First-principles data

Calculations on ScIrF6 (scandium iridium fluoride) (R-3) with r²SCAN yield a bulk elastic modulus of 25 GPa.
Calculations on Sr4SeS3 (Pm-3m) with r2SCAN+rVV10 yield a bulk elastic modulus of 52 GPa.
Calculations on Mg2Ir2Al (P4/mbm) with r²SCAN yield a bulk elastic modulus of 130 GPa.
Calculations on Ba2BiO4 (I4/mmm) with r²SCAN yield a bulk elastic modulus of 98 GPa.
With r²SCAN, we obtain for the Zr-Ti compound Zr3Ti (P63/mmc) a bulk elastic modulus of 98 GPa.
Calculations on YAgTe2 (yttrium silver telluride) (P-421m) with r2SCAN+rVV10 yield a bulk elastic modulus of 47 GPa.
Calculations on Ba2CaPtO6 (barium calcium platinum oxide) (Fm-3m) with r²SCAN yield a bulk elastic modulus of 121 GPa.
Calculations on the Ba-Mg-Ag compound Ba2Mg6Ag3 (P-62m) with r²SCAN yield a bulk elastic modulus of 31 GPa.
Calculations on the Li-Sn compound Li7Sn3 (P21/m) with r²SCAN yield a bulk elastic modulus of 32 GPa.
With r²SCAN, we obtain for the Ti-Mo-Rh compound Ti4MoRh3 (I4/mmm) a bulk elastic modulus of 204 GPa.
Calculations on Nb3ZnC (niobium zinc carbide) (Cmcm) with r²SCAN yield a bulk elastic modulus of 197 GPa.
With r2SCAN+U, we obtain for Ba3CuFe2O9 (barium copper iron oxide) (P-3m1) a bulk elastic modulus of 140 GPa.
Calculations on LaY2S3 (lanthanum yttrium sulfide) (P-3m1) with r²SCAN yield a bulk elastic modulus of 93 GPa.
With r²SCAN, we obtain for the Ir-Cu-Zn compound Ir3CuZn4 (I4/mmm) a bulk elastic modulus of 203 GPa.
Calculations on SrZn3Al (I4mm) with r²SCAN yield a bulk elastic modulus of 56 GPa.
Calculations on SrYAgS3 (C2/m) with r²SCAN yield a bulk elastic modulus of 64 GPa.
With r²SCAN, we obtain for the Ti-Co-Ga compound Ti2Co4Ga3 (P-3m1) a bulk elastic modulus of 157 GPa.
Calculations on Sr2CoIrSi2 (strontium cobalt iridium silicide) (P-4m2) with r2SCAN+rVV10 yield a bulk elastic modulus of 43 GPa.
Calculations on the Nb-Ir-Zn compound Nb3Ir4Zn (P4/mmm) with r²SCAN yield a bulk elastic modulus of 257 GPa.
With r2SCAN+rVV10, we obtain for TeSe3O (P1) a bulk elastic modulus of 15 GPa.
Calculations on the Ca-Mg-Pd compound Ca8Mg2Pd (C2/m) with r²SCAN yield a bulk elastic modulus of 23 GPa.
Calculations on Nb3Mn3Ge2Si (P-62m) with r²SCAN yield a bulk elastic modulus of 159 GPa.
With r2SCAN+U, we obtain for MnSnF4 (manganese tin fluoride) (P-1) a bulk elastic modulus of 25 GPa.
Calculations on the V-Ir compound V3Ir5 (Amm2) with r²SCAN yield a bulk elastic modulus of 312 GPa.
Calculations on the Lu-Cu-Al compound LuCuAl (P-62m) with r²SCAN yield a bulk elastic modulus of 98 GPa.
With r²SCAN, we obtain for TiMn2Ga5 (I4/mmm) a bulk elastic modulus of 97 GPa.
With r²SCAN, we obtain for the Sr-Mg-Rh compound SrMg2Rh (Cmcm) a bulk elastic modulus of 41 GPa.
With r2SCAN+rVV10, we obtain for Rb3OBr (Pm-3m) a bulk elastic modulus of 21 GPa.
With r²SCAN, we obtain for the Ca-In-Ga compound Ca3InGa2 (P4/mmm) a bulk elastic modulus of 41 GPa.
Calculations on TiRhAs (titanium rhodium arsenide) (Pnma) with r²SCAN yield a bulk elastic modulus of 194 GPa.
Calculations on Ni3CuSi6 (R-3m) with r²SCAN yield a bulk elastic modulus of 158 GPa.
With r²SCAN, we obtain for Ca3Pt6Si2 (calcium platinum silicide) (Im-3m) a bulk elastic modulus of 133 GPa.